First-principles data

SnCuNiPd in Pmmm, #47; HSE06 hybrid DFT; density of states N(E) averaged over approximately EF ± 0.2 eV 0.312 states/eV per atom; average vF 7.903 10⁵ m/s; arithmetic mean of the Voigt and Reuss shear moduli 55.78 GPa; VRH-averaged elastic modulus E 149.1 GPa; Poisson's ratio (Voigt–Reuss–Hill average) 0.337; longitudinal sound velocity vl (polycrystalline) 4.734 km/s
Rh₇Nb in Fm3̄m, #225; DFT (PBEsol); density of states N(E) averaged over approximately EF ± 0.2 eV 1.036 states/eV per atom